{"formula": "Au2Ag2SnBi", "sg": "I4mm", "case": "neutral Sn-on-Bi antisite, 30-atom cell", "xc": "r2SCAN", "density of states within about 0.4 eV of the Fermi energy [states/eV per atom]": 0.326}
{"formula": "L12 NbRu3", "sg": "Pm-3m, No. 221", "case": "hafnium substitutional on niobium, 1 out of 8", "xc": "HSE06", "substitution energy [eV]": -0.09}
{"formula": "TiTa3Nb2C3", "sg": "P3m1", "case": "W substituting for Ta (site 1 of 3), 1 in 12", "xc": "HSE12", "density of states within about 0.4 eV of the Fermi energy [states/eV per atom]": 0.268}
{"formula": "CoNiCuSi", "sg": "F-43m, No. 216", "case": "neutral silicon-on-nickel antisite defect, supercell of 32 atoms", "xc": "r2SCAN", "average outward movement of the atoms coordinating the defect site [angstrom]": 0.056, "greatest distance moved by any host atom [angstrom]": 0.132}
{"formula": "iron(II) pyrophosphate", "sg": "C2/m, No. 12", "case": "silicon substitutional on phosphorus, 1 out of 6", "xc": "optB86b-vdW", "net spin magnetic moment per cell [μB]": 25, "maximum atom-resolved spin moment [μB]": 3.731}
{"formula": "RbSnCl2I", "sg": "P-1, No. 2", "case": "neutral chlorine monovacancy, vs. pure elements, 30 atoms/cell", "xc": "HSE06", "ΔEf [eV]": 2.70}
{"formula": "YPd5Al2", "sg": "I4/mmm, No. 139", "case": "(100) surface plane, film thickness 10.2 Å", "xc": "HSE06", "theoretical energy gap [eV]": 0.00}
{"formula": "YPd3Au4", "sg": "I4/mmm, No. 139", "case": "(100) surface plane, film thickness 8.1 Å", "xc": "PBEsol", "theoretical energy gap [eV]": 0.00}
{"formula": "FeCoSi", "sg": "Pnma, No. 62", "case": "gallium substitutional on silicon, 12.5% Ga doping", "xc": "PBEsol+DMFT", "largest paramagnetic-state d-shell local moment at long times [μB]": 1.468, "largest equal-time local magnetic moment of any d shell [μB]": 2.122}
{"formula": "gadolinium orthotantalate", "sg": "P2/c, No. 13", "case": "carbon substitutional on oxygen (3-fold site), 6.25% C doping", "xc": "r2SCAN", "remark": "doubtful", "theoretical width of the largest electronic gap close to EF [eV]": 1.615}
{"formula": "Cs2Rb2OAt2", "sg": "I4/mmm, No. 139", "xc": "LDA", "theoretical minimum direct band gap [eV]": 0.701}
{"formula": "copper(I) tetracyanoborate", "sg": "P-43m, No. 215", "case": "lead substitutional on boron, 1 out of 4", "xc": "PBEsol", "net spin magnetic moment per cell [μB]": 0.982, "maximum atom-resolved spin moment [μB]": 0.194}
{"formula": "ZrRh3B", "sg": "Pm-3m, No. 221", "xc": "N12", "theoretical HOMO-LUMO gap [eV]": 0.000}
{"formula": "FeCo3Pt2Ni6", "sg": "Immm, No. 71", "xc": "r2SCAN", "theoretical density [g/cm3]": 11.61, "mean nearest-neighbour (NN) spacing [angstrom]": 2.495, "lattice parameter along the a axis [angstrom]": 3.582, "lattice constant b [angstrom]": 7.296, "cell length c [angstrom]": 10.68, "average distance d_avg from Pt to the 12 nearest atoms [angstrom]": 2.564}
{"formula": "TiMo2Ge6", "sg": "C222, No. 21", "xc": "PBEsol", "theoretical energy gap [eV]": 0.00}
{"formula": "HfZr4Zn", "sg": "P4/mmm", "case": "(110) surface, 6.6 Å film", "xc": "optB88-vdW", "WF [eV]": 4.17}
{"formula": "Nb3Ru", "sg": "Cmcm, No. 63", "case": "(010) surface plane, film thickness 9.0 Å", "xc": "mBEEF", "remark": "doubtful: it includes the strain energy of another functional's geometry", "γ_surf [J/m²]": 2.46}
{"formula": "LaRhPdP2", "sg": "P4/nmm, No. 129", "xc": "rVV10", "density of states within about 0.2 eV of the Fermi energy [states/eV per atom]": 0.400}
{"formula": "Mo2Zn9Al3", "sg": "P-3m1", "case": "neutral Al-on-Zn antisite (next to 2 Al, 2 Mo and 6 Zn), 42-atom cell", "xc": "LDA", "density of states within about 0.4 eV of the Fermi energy [states/eV per atom]": 0.292}
{"formula": "Zr2TiN2", "sg": "C2/m, No. 12", "case": "neutral titanium-on-zirconium antisite defect (4-fold site), supercell of 30 atoms", "xc": "r2SCAN", "average outward movement of the atoms coordinating the defect site [angstrom]": -0.061, "greatest distance moved by any host atom [angstrom]": 0.073}
{"formula": "Hf2SSe3", "sg": "Pmn21", "case": "sheet, 3 layers", "xc": "r²SCAN+D3(BJ)", "remark": "doubtful", "ionization potential [eV]": 5.83}
{"formula": "LaSnSe", "sg": "P4/nmm, No. 129", "case": "(100) surface plane, film thickness 16.7 Å", "xc": "r²SCAN+SOC", "WF [eV]": 3.73}
{"formula": "SrMg2InSn", "sg": "I4mm, No. 107", "case": "(100) surface plane, film thickness 7.0 Å", "xc": "r2SCAN", "γ_surf [J/m²]": 0.86}
{"formula": "LaFeSi3", "sg": "I4mm, No. 107", "xc": "r²SCAN+rVV10", "ΔEf [eV atom⁻¹]": -0.49}